Q: What does rev-vdW-DF2//r2SCAN+rVV10 give for the reaction O-AlEt2* + H2 → O-AlHEt* + C2H6 (co-reactant's ligand exchange; following O-H* + AlEt3 → O-AlEt2* + C2H6; the grafted Al is bonded to one O and one OH of the surface) on α-cristobalite SiO2(101) slab with 4.9 single Si–OH groups per square nanometer of surface (A_cell = 1.63 nm²) (remark: r2SCAN+rVV10 missed its lab check on barriers)?
A: The intrinsic activation energy (adsorbed state to transition state) is 1.58 eV, the transition state energy ETS referenced to the non-interacting reactants is 1.51 eV and the E(TS) − E(adsorbed products) is 1.37 eV.

Q: What does r2SCAN ΔSCF on r2SCAN+rVV10 geometries give for a surface Hf atom (bonded to 6 O, and to O of the adsorbate; 1.6 Å below the adsorbate-free surface's top heavy atom) beside the adsorbed product of the step O-Zr(C5H5)(NMe2)2* + H2O → O-Zr(C5H5)(NMe2)(OH)* + HNMe2 (earlier: ZrCp(NMe2)3 binds at O-H and loses NMe2 as HNMe2) on hydroxylated monoclinic HfO2(-111) surface (2.3 terminal OH/nm², 2.3 bridging OH/nm²) (coverage 0.76 × 10¹⁴ cm⁻²) (remark: its lab check passed, but had no case like this; its calibration, in a metal, may not carry over; the product may have lower forms; less sure for a transition metal in a compound)?
A: The Hf 4f7/2 binding energy (referenced to the vacuum level of the adsorbate-free surface, calibrated to one measured line) is 21.49 eV.

Task: estimate the binary-encounter-Bethe (BEB) theory on G0W0 levels//ωB97X-D3(BJ) result for gaseous W(OMe)3 (name: trimethoxotungsten) (remark: not checked against measurements).
Answer: k_ion (Maxwellian electrons, kBT = 2 eV) 2.4e-15 m³/s, k_ion (Maxwellian electrons, kBT = 3 eV) 1e-14 m³/s, k_ion (Maxwellian electrons, kBT = 5 eV) 4.3e-14 m³/s and k_ion (Maxwellian electrons, kBT = 10 eV) 1.7e-13 m³/s

Task: estimate the rev-vdW-DF2 result for the band of the rock of CH3 bonded to N (the highest in wavenumber of 3 such; one mode per cell) at the reacting site after the step SiMe3* → SiMe2* + Me* (earlier: SiMe3(NMe2) dissociates at its bond to NMe2) on clean Ir(111) (1.0 nm² per periodic cell) (remark: such values missed their lab check in r2SCAN+rVV10; the product may have lower forms).
Answer: vibrational frequency in the harmonic approximation 1156 cm⁻¹

Task: estimate the LAK on r2SCAN geometries result for an In atom (bonded to 5 O at 2.07 to 2.20 Å) in amorphous In-Zn-O with In:Zn = 5:1 (melt-quench model no. 3, without defects) (remark: such values missed their lab check, which had only other elements; a learned potential made the glass; the sign means little, as η is near 1).
Answer: ¹¹⁵In NMR quadrupolar coupling parameter C_Q -128 MHz

Q: What does DFT-r2SCAN give for an interstitial Pt atom in amorphous hydrogenated silicon carbonitride, a-SiCN:H, containing 39 at.% H (charge state +2, averaged over the lowest-energy site in each cell) (remark: this method missed its lab check; the glass is a bond-switching model)?
A: The nearest-neighbor distance of Pt is 1.71 Å.

Q: What does RPBE give for iridium solute at the Σ3[1-10](111) symmetrical tilt grain boundary in body-centered cubic molybdenum (one segregated atom for every 0.69 nm² of boundary) (remark: only its sign in r2SCAN was checked against measurements)?
A: The Rice-Wang strengthening energy per solute atom (positive = strengthening, negative = embrittling), solute in its most stable site on either fracture surface is 0.42 eV.

Q: What does DFT-r2SCAN give for a Ga atom (bonded to 5 O; to 4 O without the defect; 3.35 Å from the defect) at an O vacancy holding two H (charge 0; as two H on metals; the missing O was bonded to 1 Ga and 3 Zn; nearest metals Zn at 1.7 Å, Zn at 2.0 Å, Ga at 2.3 Å, Zn at 2.9 Å and Ga at 3.2 Å) in a-In–Ga–Zn–O with cation ratio In:Ga:Zn = 1:3:2 (remark: not checked against measurements; a learned potential made the glass; with the core hole its sign may differ)?
A: The ΔEB(Ga 1s, initial state) with respect to the pristine-film Ga average is -0.08 eV and the Ga 1s BE shift (initial state only, same atom, defective minus pristine) is -0.13 eV.

Q: What does DFT-r2SCAN give for an O atom (bonded to 3 Ga; 3.12 Å from the defect) at interstitial H (charge -1; as a hydroxyl; nearest metals Ga at 2.3 Å, Ga at 2.4 Å, Ga at 2.6 Å, Ga at 2.7 Å and Zn at 3.1 Å) in amorphous Ga-Zn oxide (Ga:Zn = 5:1) (remark: such values missed their lab check; a learned potential made the glass; metals trap two of the electrons)?
A: The oxygen-17 quadrupolar coupling C_Q is 5.41 MHz and the EFG asymmetry parameter η is 0.40.

Task: estimate the ωB97M-V/SMD//B3LYP-D4 result for the aqueous oxidation of the Al-Sb bond of Al(OH)2(H2O)-SbH2 (a cluster model of AlSb) by H2O2 (3 further explicit waters, etchant at 1 mol/L, multistep oxidation) (remark: this method missed its lab check; includes the metal's uptake of water; the metal may hold too few waters).
Answer: ΔG(separated reactants → TS2) at 25 °C (H transfer) 24.4 kJ mol⁻¹ and Gibbs energy of the third transition state relative to the separated reactants (Sb-O forming, Al-Sb breaking, O-O breaking and H transfer, 25 °C) 35.6 kJ mol⁻¹

Q: What does PW6B95-D3(BJ)//ωB97X-D3(BJ) give for the product complex of the gas-phase abstraction MoHCp(CO)3 + O → MoCp(CO)3 + OH (total spin 1) (remark: not checked against measurements)?
A: The enthalpy relative to the separated reactants at 298 K is -266.4 kJ mol⁻¹.

Q: What does DFT-HSE06 give for the complex formed by nitrogen-site phosphorus and gallium-site magnesium in GaN (lowest-energy configuration for each charge state) (remark: not checked against measurements)?
A: The change in defect formation energy at -1.5% volumetric strain under hydrostatic deformation, charge state 0 is 305 meV, the change in defect formation energy at +1.5% volumetric strain under hydrostatic deformation, charge state 0 is -300 meV, the formation enthalpy change of the defect in charge state 0 with -2% equibiaxial strain in the (001) plane is 861 meV, the formation enthalpy change of the defect in charge state 0 with +2% equibiaxial strain in the (001) plane is -831 meV, the change in defect formation energy at -1% strain under uniaxial stress along [100], charge state 0 is 142 meV and the change in defect formation energy at +1% strain under uniaxial stress along [100], charge state 0 is -145 meV.

Task: estimate the r2SCAN on r2SCAN+rVV10 geometries result for a Cl atom (bonded to Hf) of intact adsorbed HfCl4 on clean hexagonal La2O3(0001) (coverage 0.83 × 10¹⁴ cm⁻²).
Answer: ground-state Bader charge of Cl -0.66 e

Q: What does rev-vdW-DF2 give for the surface step SiH3N(CH3)2* → N(CH3)2* + SiH3* on Si-terminated tetragonal MoSi2(112) with a preadsorbed (CH3)3CN coverage of 2.4 nm⁻² (slab cell with a surface area of 1.65 nm²) (remark: DFT didn't follow the whole path)?
A: The length of the breaking N-Si bond in the transition state is 1.89 Å, the imaginary frequency of the transition state (magnitude, rigid slab) is 87 cm⁻¹, the transition-state net Bader charge of the adsorbate is -0.25 e and the E_ZPE(TS) − E_ZPE(IS) is 0.01 eV.

Task: estimate the r2SCAN on r2SCAN+rVV10 geometries result for a surface O atom (bonded to 2 H and Ga; donating 2 H bonds to O; 0.5 Å below the adsorbate-free surface's top heavy atom) beside the adsorbed product of the step O-GaMe2* → O-Ga(CH2)* + CH4 (earlier: GaMe3 binds at O-H and loses Me as CH4) on hydroxylated β-Ga2O3(010), with 5.8 terminal OH and 5.8 bridging OH per nm² (coverage 0.73 per nm²) (remark: the product may have lower forms).
Answer: ground-state Bader charge of O -1.35 e and Bader charge on core-ionised O, counting the hole's positive charge -0.86 e

Task: estimate the DFT-r2SCAN result for interstitial Na at the 90° Shockley partial in C in Fd-3m (Burgers vector 1/6⟨112⟩, line along ⟨110⟩, glide plane (111), core structure: glide set, with the double-period reconstruction, one defect per 10.1 Å of line) (remark: this method missed its lab check in Si).
Answer: dislocation binding energy with the Fermi level at the middle of the band gap, positive if attractive, defect charge +1 in the bulk and 0 at the dislocation core 7.47 eV, binding energy to the dislocation in charge state +1 (positive = attractive) 7.17 eV, binding energy to the dislocation in charge state 0 (positive = attractive) 8.48 eV and binding energy to the dislocation in charge state -1 (positive = attractive) 9.34 eV

Q: What does rev-vdW-DF2 give for an ordered monolayer of the alkyne C14H26 (R-C≡CH → RCC* + ½ H2, R = dodecyl) on bare (110)-oriented NiAl surface (coverage 4.33 molecules nm⁻², 1 per surface cell) (remark: this kind of calculation missed its lab check; such changes were mostly too negative)?
A: The work-function modification Δϕ due to the coating is -1.38 eV.

Q: What does DFT-r2SCAN give for an O atom (bonded to 4 Zn; 3.36 Å from the defect) at an O vacancy (charge +2; the missing O was bonded to 1 In and 3 Zn; nearest metals Zn at 2.4 Å, Zn at 2.5 Å, Zn at 2.7 Å, Zn at 3.1 Å and In at 3.1 Å) in amorphous In-Zn-O with In:Zn = 1:5 (remark: such values missed their lab check; a learned potential made the glass; includes a lasting rearrangement of the glass; the sign means little, as η is near 1)?
A: The oxygen-17 quadrupolar coupling C_Q is -2.58 MHz and the EFG asymmetry parameter η is 0.94.

Q: What does HSE06-D3//r2SCAN+rVV10 give for HNMe2 adsorbed on a free monolayer of MoSe2 (associative (non-dissociative) adsorption at 0.66 nm⁻²) (remark: not checked against measurements)?
A: The adsorption energy (negative if bound) is -0.48 eV.

Task: estimate the B2GP-PLYP-D3(BJ)//ωB97X-D3(BJ) result for gaseous V(NtBu)Cl3 (name: (tert-butylimido)trichlorovanadium) (remark: not checked against measurements).
Answer: EA_v 1.34 eV

Task: estimate the rev-vdW-DF2 result for an adlayer of CO on Al-terminated D023-ZrAl3(110) (1.47 nm² cell).
Answer: Φ at 0.7 adsorbates per nm² 4.37 eV, average net Bader charge on each adsorbate at 0.7 nm^-2 -0.71 e, Φ at 2.0 adsorbates per nm² 4.63 eV, average net Bader charge on each adsorbate at 2.0 nm^-2 -0.69 e, Φ at 4.1 adsorbates per nm² 4.92 eV and Φ at 6.1 adsorbates per nm² 5.04 eV

Task: estimate the LDA on PBEsol geometries result for Ga randomly substituted for Al in Al in #225 (concentration of 5.8 per 100 host sites).
Answer: DOS at EF 0.40 states/(eV atom)

Task: estimate the LAK on r2SCAN geometries result for a Zn atom (bonded to 4 O at 1.95 to 2.14 Å) in amorphous In-Zn-O with In:Zn = 1:2 (melt-quench model no. 7, without defects) (remark: such values missed their lab check; a learned potential made the glass).
Answer: ⁶⁷Zn NMR quadrupolar coupling parameter C_Q 24.4 MHz

Task: estimate the LDA on r2SCAN+rVV10 geometries result for an MFM capacitor at 0 V (ferroelectric: tetragonal P4mm PbTiO3 (001), both electrodes: Cu (001)) (17 cation monolayers, TiO2 terminal planes, fcc Cu metal strained in-plane to the ferroelectric, atomically sharp single-domain model) (remark: the same calculation in HSE06 missed its lab check; the electrode is strained by up to 8.7%; carriers spilled into the film in r2SCAN+rVV10, so barriers and fields reflect a pinned band edge, not the interface).
Answer: conduction-band offset from the electrode Fermi level (P away from the interface) 0.41 eV, electron Schottky barrier height with polarization pointing toward the interface -0.46 eV, depth of the valence-band maximum below the electrode Fermi level (P away from the interface) 1.15 eV and hole barrier Φh at the interface with positive bound polarization charge 2.02 eV